Computed values

| Crystal | Symmetry | System | Functional | Remark | Result | experimental value |
|---|---|---|---|---|---|---|
| ordered Ge<sub>0.5</sub>Si<sub>0.5</sub>O<sub>2</sub> | P2<sub>1</sub>2<sub>1</sub>2, orthorhombic | (010)-oriented surface, 9.4 Å thick | DFT (PBEsol) | - | VBM depth below vacuum 7.39 eV | - |
| α-lithia | - | (111)-oriented surface, 7.9 Å thick | PBE+D3(BJ) | - | surface energy per unit area 1.04 J m⁻² | - |
| SnPtS<sub>4</sub> | Imma, orthorhombic | - | DFT (PBE) | - | directionally averaged hole effective mass (harmonic mean) 0.672 m₀ | - |
| Ta<sub>5</sub>Nb | P2/m, monoclinic | (100)-oriented surface, 5.7 Å thick | DFT (PBEsol) | doubtful | density of states at the Fermi level 1.178 states/eV per atom | - |
| MnCoP | Pnma, orthorhombic | (010)-oriented surface, 5.1 Å thick | DFT (PBE) | doubtful | electronic DOS in a window of about ±0.2 eV centered on the Fermi energy 0.597 states/eV per atom; spin polarization ratio near the Fermi energy -9.06 % | - |
| TiIn3O6 | R3 | - | SevenNet-0 (machine-learned potential) | - | average volume per atom 12.8 Å^3/atom | - |
| SnGe2O6 | C2 | - | DFT (PBE) | - | effective mass of electrons 0.41 m₀ | - |
| Ba<sub>2</sub>PCl | R-3m, rhombohedral | - | DFT (r2SCAN) | - | unit cell dimension a 4.661 Å; c-axis lattice parameter 22.64 Å; density 3.989 g/cm^3; mean nearest-neighbor separation 3.234 Å; separation of the closest pair of atoms 3.177 Å | a = 4.63, c = 22.71 Å (anti-α-NaFeO2 type), density 4.01 g/cm³ (anti-α-NaFeO2 type) |
| ordered GaSb<sub>0.25</sub>As<sub>0.75</sub> | P-43m, cubic | - | MACE-MPA-0 (machine-learned potential) | - | bulk modulus K 54 GPa | - |
| WGeSi | Cm, monoclinic | neutral Si monovacancy (next to 5 Ge and 5 W), supercell of 36 atoms | DFT (r2SCAN) | - | mean radial displacement of the defect's first coordination shell (positive outward) -0.034 Å; largest atomic shift in the host crystal 0.193 Å | - |
| GaAl<sub>2</sub>As<sub>2</sub>Sb | P3m1, trigonal | - | PBEsol+D3(BJ)+SOC | - | calculated E<sub>LUMO</sub> − E<sub>HOMO</sub> 0.016 eV | - |
| Sb<sub>2</sub>SeTe<sub>2</sub> | Cm, monoclinic | 2D sheet, layer count 1 | r2SCAN+rVV10 | doubtful | VBM depth below vacuum 5.31 eV | - |
| TaZrCu | I4mm | (100) surface, 8.6 Å film | r2SCAN+SOC | - | electronic DOS in a window of about ±0.2 eV centered on the Fermi energy 0.931 states/eV per atom | - |
| lithium tetraselenophosphate | I-42m, tetragonal | Zn at the Li position (site 2 of 2), sublattice concentration 1/12 | DFT (r2SCAN) | doubtful: it includes the strain energy of another functional's geometry | energy of substitution 2.01 eV | - |
| vacancy-ordered double perovskite Cs2SnCl6 | Fm-3m | (110) surface, 3.7 Å film | DFT (PBEsol) | - | electron affinity (EA) 3.87 eV | - |
| CsBrF6 | R-3 | (11-20) surface, 4.0 Å film | HSE06@PBE | - | electron affinity (EA) 4.01 eV | - |
| Hf<sub>5</sub>C<sub>2</sub>N<sub>3</sub> | C2/m, monoclinic | O at the N position (site 2 of 2), sublattice concentration 1/9 | MACE-MPA-0 (machine-learned potential) | - | energy of substitution -1.63 eV | - |
| WVS4 | P-6m2, #187 | neutral interstitial Cu (Cu_i), 24-atom cell, from the pure elements | PET-OMat-S (machine-learned potential) | doubtful: it includes the strain energy of another functional's geometry | ΔE<sub>f</sub> 0.44 eV | - |
| ordered Sn<sub>0.3</sub>Ge<sub>0.3</sub>Si<sub>0.4</sub> | Cm, monoclinic | neutral Sn-on-Ge antisite defect (next to 1 Si and 3 Sn), 30-atom supercell, elemental reference states | MACE-MPA-0 (machine-learned potential) | - | ΔE<sub>f</sub> 0.42 eV | - |
| ordered Sn<sub>0.5</sub>Si<sub>0.5</sub>C | P3m1, trigonal | - | DFT (PBE) | - | effective mass of electrons 0.37 m₀ | - |
| NbZn3 | - | (111) film, about 9 Å thick, with Ir for the outermost Zn | DFT (PBE) | - | mean nearest-neighbor separation 2.661 Å; vertical height h between the lowest and highest atoms 6.819 Å; distance from a substituted site to the nearest host atom in the film 2.584 Å | - |
| B2 ScAg | Pm-3m | (110) surface, 12.2 Å film | DFT (PBE) | - | surface energy per unit area 1.13 J m⁻² | - |
| InGa<sub>5</sub>As<sub>3</sub>Sb<sub>3</sub> | Cm, monoclinic | - | WC | - | average volume per atom 27.0 Å^3/atom | - |
| ordered Sn<sub>0.125</sub>Si<sub>0.875</sub> | P3m1, trigonal | - | DFT (PBE) | - | electronic DOS in a window of about ±0.4 eV centered on the Fermi energy 0.081 states/eV per atom | - |
| In3AlGa2Se6 | Cm | - | PBE+D3(BJ) | - | average distance between Ga and its 4 nearest neighbours 2.571 Å; average distance between Al and its 4 nearest neighbours 2.529 Å | - |
| Cd<sub>3</sub>ZnS<sub>2</sub>Se<sub>2</sub> | P3m1, trigonal | Ag at the Zn position, sublattice concentration 1/4 | PBE+D4 | doubtful: it includes the strain energy of another functional's geometry | energy of substitution 1.82 eV | - |
| TiSn<sub>3</sub>Se<sub>8</sub> | P2/m, monoclinic | 2D sheet, 2-layer-thick film | DFT (LDA) | - | VBM depth below vacuum 6.03 eV | - |
| SrAuSi3 | I4mm | under +0.75% of biaxial strain in the (001) plane (on the ordered crystal's own axes) | optB86b-vdW | - | electronic DOS in a window of about ±0.4 eV centered on the Fermi energy 0.259 states/eV per atom | - |
| Zn2PBr | R3m | sheet, 1 layer | PET-OMAD-S (machine-learned potential) | doubtful: it includes the strain energy of another functional's geometry | ΔE<sub>f</sub> -0.38 eV/atom | - |
| BaSrZr2O6 | Cmmm | - | DFT (r2SCAN) | - | ΔE<sub>f</sub> -3.58 eV/atom | - |
| Ta2AsP | Imm2 | (010) surface, 8.4 Å film | DFT (r2SCAN) | doubtful: it includes the strain energy of another functional's geometry | surface energy per unit area 2.78 J m⁻² | - |
| PbHgTe<sub>2</sub> | R3m, rhombohedral | 2D sheet, layer count 1 | PBE+D3(BJ) | - | cleavage energy E<sub>cl</sub> 0.36 J m⁻² | - |